With DFT (PBEsol), we obtain for a (010)-oriented surface of Mg3LaY2Ir3 [Amm2] (18.8 Å film) a calculated electronic band gap of 0.00 eV.
With hybrid DFT (HSE06), we obtain for NaGeBiTe3 [Cm] a calculated electronic band gap of 1.32 eV.
Calculations on a thin (10-10)-oriented layer of Hf2Co3Ge (about 9 Å thick (on the ordered crystal's own axes), with Mn for the outermost Co) with HISS yield a calculated electronic band gap of 0.00 eV.
With hybrid DFT (HSE06), we obtain for a (100)-oriented surface of Hf2PdSi2 [Immm] (5.7 Å film) a calculated electronic band gap of 0.00 eV.
Calculations on TiNb2Mo3 [P4/mmm] with DFT (r2SCAN) yield a calculated electronic band gap of 0.00 eV.
Calculations on a (11-20)-oriented surface of In3GaP2Sb2 [R3m] (4.3 Å film) with r2SCAN+D3(BJ)-ATM yield a calculated electronic band gap of 1.68 eV.
Calculations on a (100)-oriented surface of Ge11C [C2] (12.2 Å film) with DFT (LDA) yield a calculated electronic band gap of 0.00 eV.
Calculations on a (11-20)-oriented surface of Ru3RhPt2 [P3m1] (5.4 Å film) with hybrid DFT (HSE06) yield a calculated electronic band gap of 0.00 eV.
With hybrid DFT (HSE06), we obtain for the (11-20) surface of CsScMnBr6 [P312] (13.6 Å film) a calculated electronic band gap of 4.04 eV.
Calculations on the (11-20) surface of MgZnS2 [P3m1] (3.9 Å film) with GW (G0W0 from r2SCAN) yield a calculated electronic band gap of 6.12 eV.
Calculations on a (001)-oriented surface of MoGe2O6 [C2/c] (5.3 Å film) with hybrid DFT (HSE06) yield a calculated electronic band gap of 2.93 eV.
With HISS, we obtain for a two-dimensional structure of HfTiVSe6 [Cm] (2 layers) a calculated electronic band gap of 0.00 eV.